CsHgTaTe4 (I-4) | r2SCAN meta-GGA | calculated density 6.04 g cm⁻³ | energy relative to competing phases 29 meV per atom | cohesion energy 3.16 eV atom⁻¹
CsSb3O4I2 (No. 1), wavelength: 1064 | crystal optics for second-harmonic generation (r²SCAN's bands, shifted to HSE06's gap) | walk-off angle along the optimal phase-matching direction at 1064 nm 2.6 ° | 1064 nm birefringence 0.182 | shortest phase-matching SHG output wavelength 445 nm
Li-Mg-In compound LiMgIn2 (No. 139) | r2SCAN meta-GGA | calculated density 5.06 g cm⁻³ | cohesion energy 2.27 eV atom⁻¹ | density of states at the Fermi level 0.31 per eV per atom
NaMn2SbSe (P4mm) | r2SCAN meta-GGA | volume 27 A^3/atom